Calculated properties

perovskite BaZrO₃ supercell of 8 formula units with 1 Zr replaced by Al and another 1 by Ta, lowest arrangement found, stress-free, space group Pm-3m, pseudocubic axes a ≤ b ≤ c, single domain at 0 K and fixed strain / r²SCAN+rVV10 with PBEsol's Born charges and ε∞ (remark: this method missed its lab check) / ⟨εs⟩: 49.2 / static relative permittivity along the a axis: 49.2 / static relative permittivity along the b axis: 49.2 / static εr along c: 49.2
perovskite KTaO3 with 6 Nb for Ta in 8 formula units, one quasi-random cell, stress-free, space group Cm, pseudocubic axes a ≤ b ≤ c, single domain at 0 K and fixed strain / LDA (remark: the same calculation in r2SCAN+rVV10 missed its lab check; functionals disagree over twofold along one direction; the cell is polar, so this may be a frozen ferroelectric's response; one mode may be slightly unstable; the soft mode is very sensitive to the pseudopotentials) / ⟨εs⟩: 129 / static relative permittivity along the a axis: 155 / static relative permittivity along the b axis: 155 / static εr along c: 78.0
BaZrO₃ perovskite (2 Nb_Zr + 1 Ba vacancy per 8 f.u.), lowest-energy configuration found, zero stress, SG R3̄m, pseudocubic a ≤ b ≤ c, single-domain, 0 K, strain held fixed / PBEsol (remark: the same calculation in r2SCAN+rVV10 missed its lab check) / ⟨εs⟩: 101 / static relative permittivity along the a axis: 101 / static relative permittivity along the b axis: 101 / static εr along c: 101
monoclinic P21/c ZrO₂ with 6.25% cation-site Nd doping and 1.56% of O sites vacant for charge compensation, coherent with the (001) plane of the polar phase at 0% biaxial strain, in its own most stable orientation, one SQS supercell (Zr₃₀Nd₂O₆₃) / r²SCAN+rVV10 (remark: not checked against measurements) / average clamped static dielectric constant: 20.2 / static εzz at fixed strain, z along the film normal, the long axis along z and the twofold axis normal to z: 17.0 / average high-frequency dielectric constant ε∞: 4.87 / minimum principal value of the static relative permittivity tensor at fixed strain: 16.8 / intermediate principal component of the static permittivity tensor (clamped): 21.5 / highest principal static relative permittivity at constant strain: 22.3
perovskite SrZrO3 with 1 Mg for Zr and 2 Ta for Zr in 8 formula units, lowest arrangement found, stress-free, space group P-1, pseudocubic axes a ≤ b ≤ c, single domain at 0 K and fixed strain / PBEsol (remark: the same calculation in r2SCAN+rVV10 missed its lab check) / ⟨εs⟩: 40.2 / static relative permittivity along the a axis: 40.3 / static relative permittivity along the b axis: 42.4 / static εr along c: 37.9
perovskite BaZrO3 with 1 Zn for Zr and 1 O vacancy in 8 formula units, lowest arrangement found, stress-free, space group Cm, pseudocubic axes a ≤ b ≤ c, single domain at 0 K and fixed strain / r²SCAN+rVV10 with PBEsol's Born charges and ε∞ (remark: this method missed its lab check; the cell is polar, so this may be a frozen ferroelectric's response; its symmetry isn't settled) / ⟨εs⟩: 41.8 / lower bound on the static permittivity along a: 37 / lower bound on the static permittivity along b: 37 / static εr along c: 42.0
tetragonal (P42/nmc) HfO2 with Sc on 9.38% of the cation sites and V on 9.38% of the cation sites, stress-free, one quasi-random Hf26Sc3V3O64 cell / r²SCAN+rVV10 (remark: this method missed its lab check; the tetragonal cell is distorted, and is tetragonal only on average; the cell is held, and may deform if free; linear only in small fields) / average clamped static dielectric constant: 41.6 / minimum principal value of the static relative permittivity tensor at fixed strain: 20.2 / intermediate principal component of the static permittivity tensor (clamped): 46.4 / highest principal static relative permittivity at constant strain: 58.3
Pb-alloyed BaTiO₃ perovskite with 6 Pb on the Ba sublattice per 8 formula units, one quasi-random atomic arrangement, lattice vectors frozen at their stress-free values, symmetry P4mm, pseudo-cubic axes a, b, c from shortest to longest, one domain at 0 K / PBEsol (remark: the same calculation in r2SCAN+rVV10 missed its lab check; the cell is polar, so this may be a frozen ferroelectric's response) / ⟨εs⟩: 104 / static relative permittivity along the a axis: 143 / static relative permittivity along the b axis: 143 / static εr along c: 27.4
polar orthorhombic HfO₂ (space group Pca2_1) with 3.12% of the cations replaced by Y and 1.56% of the anions replaced by F, fully relaxed, single Hf₃₁YO₆₃F SQS / r²SCAN+rVV10 / average clamped static dielectric constant: 20.8 / static dielectric constant along the long a axis at fixed strain: 18.5 / static relative permittivity εr along the b axis at constant strain: 22.5 / static dielectric constant along the polar c axis at fixed strain: 21.3
perovskite CaTiO3 with 1 In for Ti and 1 Ta for Ti in 8 formula units, lowest arrangement found, stress-free, space group P1, pseudocubic axes a ≤ b ≤ c, single domain at 0 K and fixed strain / r²SCAN+rVV10 with PBEsol's Born charges and ε∞ (remark: this method missed its lab check; the cell is polar, so this may be a frozen ferroelectric's response; r2SCAN+rVV10 overestimates undoped CaTiO3's permittivity) / ⟨εs⟩: 123 / static relative permittivity along the a axis: 158 / static relative permittivity along the b axis: 118 / static εr along c: 94.3
HfO₂:(Sr,Nb) in the polar Pca2₁ phase, on 6.25% and 12.5% of cation sites respectively, fully relaxed, single Hf₂₆Nb₄Sr₂O₆₄ SQS / r2SCAN / average clamped static dielectric constant: 26.5 / static dielectric constant along the long a axis at fixed strain: 21.7 / static relative permittivity εr along the b axis at constant strain: 30.7 / static dielectric constant along the polar c axis at fixed strain: 27.2
P42/nmc HfO₂ with Se replacing 1.56% of the anions, Hf₃₂O₆₃Se cell at its equilibrium lattice parameters / LDA (remark: the same calculation in r2SCAN+rVV10 missed its lab check; the tetragonal cell is distorted, and is tetragonal only on average; the cell is held, and may deform if free) / average clamped static dielectric constant: 32.1 / minimum principal value of the static relative permittivity tensor at fixed strain: 18.9 / intermediate principal component of the static permittivity tensor (clamped): 35.5 / highest principal static relative permittivity at constant strain: 41.9
Ba+Nb co-substituted ZrO₂ with the tetragonal P42/nmc structure (cation-site fractions: 6.25% Ba, 12.5% Nb), fully relaxed, single Zr₂₆Nb₄Ba₂O₆₄ SQS / LDA (remark: the same calculation in r2SCAN+rVV10 missed its lab check; the tetragonal cell is distorted, and is tetragonal only on average; the cell is held, and may deform if free) / average clamped static dielectric constant: 33.1 / minimum principal value of the static relative permittivity tensor at fixed strain: 20.9 / intermediate principal component of the static permittivity tensor (clamped): 36.4 / highest principal static relative permittivity at constant strain: 41.8
perovskite-phase BaTiO₃ with Bi occupying 4 of the Ba sites and Sc occupying 4 of the Ti sites in 8 formula units, single special quasi-random cell, stress-free bulk, Cc, pseudocubic a ≤ b ≤ c, single domain, 0 K, fixed strain / PBEsol (remark: the same calculation in r2SCAN+rVV10 missed its lab check; the cell is polar, so this may be a frozen ferroelectric's response) / ⟨εs⟩: 41.2 / static relative permittivity along the a axis: 50.1 / static relative permittivity along the b axis: 50.1 / static εr along c: 23.4
tetragonal (P42/nmc) ZrO2 with Sc on 12.5% of the cation sites and Mo on 6.25% of the cation sites, stress-free, one quasi-random Zr26Sc4Mo2O64 cell / HSE06 (remark: the same calculation in r2SCAN+rVV10 missed its lab check) / average clamped static dielectric constant: 38.6 / minimum principal value of the static relative permittivity tensor at fixed strain: 22.6 / intermediate principal component of the static permittivity tensor (clamped): 43.1 / highest principal static relative permittivity at constant strain: 50.0
perovskite SrZrO₃ supercell of 8 formula units with 1 Zr replaced by Y and another 1 by Nb, lowest-energy configuration found, zero stress, SG P1̄, pseudocubic a ≤ b ≤ c, single-domain, 0 K, strain held fixed / r²SCAN+rVV10 with PBEsol's Born charges and ε∞ (remark: this method missed its lab check) / ⟨εs⟩: 51.0 / static relative permittivity along the a axis: 60.6 / static relative permittivity along the b axis: 59.5 / static εr along c: 32.8